In₂VTi₃Hf₂C₂ in Fmmm, No. 69 by DFT-r2SCAN -> mean distance from V to its 2 nearest neighbours 2.010 Å